crystal	symmetry	theory	remark	heat of formation [eV per atom]
AgAuSe	P6$_{3}$/mmc	r2SCAN	doubtful: it relaxed to a cell whose proportions differ from the given one's by over 8%	0.08
NaBiHf$_{2}$O$_{6}$	P4mm	PBE	-	-2.65